First-principles data

## 4H-SiC in P63mc, interstitial H, 4H polytype, charge -1, no free-carrier scattering, 1e20 defects/cm³, averaged over directions
HSE06 (partly with r2SCAN force constants) + T-matrix and Boltzmann transport results
remark: the same calculation in r2SCAN missed its lab check on dopants that give free carriers; the defect's scattering is probably a little low
lattice contribution to thermal conductivity at room temperature including boundary scattering with Lb = 20 nm: 27.5 W m-1 K-1
lattice contribution to thermal conductivity at room temperature including boundary scattering with Lb = 100 nm: 64.7 W m-1 K-1
lattice contribution to thermal conductivity at room temperature including boundary scattering with Lb = 1000 nm: 138 W m-1 K-1